the reaction CH3CH(CH3)OH* → CH3CH(CH3)O* + H* on Mo(110) precovered with 1.1 PhMe per nm², 1.75 nm² cell | RPBE//rev-vdW-DF2 (remark: the clean surface's cell may differ in width) | change in apparent activation energy relative to the clean surface, both measured from the gas phase: 0.12 eV
reaction Si3H8* → SiH3SiH2* + SiH3* on Si-terminated C54-TiSi2(111) precovered with 3.7 N(CH3)2 per nm², A = 1.36 nm² | optB88-vdW//rev-vdW-DF2 (remark: the same calculation in rev-vdW-DF2 missed its lab check on clean surfaces' barriers; the layer rearranges into a higher form than its reference, and a lower one may exist; a lower path, on which other bonds change too, may exist; it binds differently on the clean surface) | change in apparent activation energy relative to the clean surface, both measured from the gas phase: 1.18 eV
reaction Ru(CH2CHCHCH2)(PhEt)* → Ru(CH2CHCCH2)(PhEt)* + H* on Ru(10-15) precovered with 5.9 NH per nm², 1.69 nm² cell, PhEt: ethylbenzene | rev-vdW-DF2 (remark: this method missed its lab check on clean surfaces' barriers; the layer rearranges into a higher form than its reference, and a lower one may exist; the search may have missed a lower arrangement of the layer; it binds differently on the clean surface) | change in apparent activation energy relative to the clean surface, both measured from the gas phase: 2.66 eV
Si2H6* + Cl* → SiH3SiH2* + HCl* on Si-terminated TaSi2(10-12) with a Cl precoverage of 9.2 per nm², A = 1.53 nm² | optB88-vdW//rev-vdW-DF2 (remark: the same calculation in rev-vdW-DF2 missed its lab check on clean surfaces' barriers; the layer has a lower arrangement that the search missed; the barrier may be too high, as the path starts above the reactants' lowest state; the surface itself rearranges; may include a further rebuilding of the surface; the layer is metastable; the clean surface was searched harder than the layer; it binds differently on the clean surface) | change in apparent activation energy relative to the clean surface, both measured from the gas phase: 2.81 eV
CH3OH* → CH3O* + H* on acac-precovered Ir(111) (1.9 acac/nm²), 1.61 nm² cell, acac: acetylacetonate | optB88-vdW//rev-vdW-DF2 (remark: the same calculation in rev-vdW-DF2 missed its lab check on clean surfaces' barriers; the barrier may be too high, as the path starts above the reactants' lowest state; the clean surface's cell may differ in width) | change in apparent activation energy relative to the clean surface, both measured from the gas phase: -0.07 eV
reaction Co(tmeda)Cl2* → Co(tmeda)Cl* + Cl* on Co/Si-terminated CoSi(100) precovered with 14.1 Si per nm², 1.56 nm² cell, tmeda: tetramethylethylenediamine | optB88-vdW//rev-vdW-DF2 (remark: the same calculation in rev-vdW-DF2 missed its lab check on clean surfaces' barriers; the surface itself rearranges; the clean surface was searched harder than the layer; it binds differently on the clean surface) | change in apparent activation energy relative to the clean surface, both measured from the gas phase: 1.29 eV
dissociation of adsorbed HCOOH into adsorbed HCO and OH on Rh(111) with 1.9 cyclopentadienyl (Cp) per nm² already adsorbed, A = 1.57 nm² | optB88-vdW//rev-vdW-DF2 (remark: the same calculation in rev-vdW-DF2 missed its lab check on clean surfaces' barriers; the clean surface's cell may differ in width) | change in apparent activation energy relative to the clean surface, both measured from the gas phase: -0.14 eV
AlCl3* dissociation to AlCl2* and Cl* on the Al/Rh-terminated RhAl(110) surface at a preadsorbed Al coverage of 15.8 nm⁻², A = 1.01 nm² | r2SCAN+rVV10//rev-vdW-DF2 (remark: the same calculation in rev-vdW-DF2 missed its lab check on clean surfaces' barriers; the surface itself rearranges; the clean surface's value is doubtful) | change in apparent activation energy relative to the clean surface, both measured from the gas phase: 0.60 eV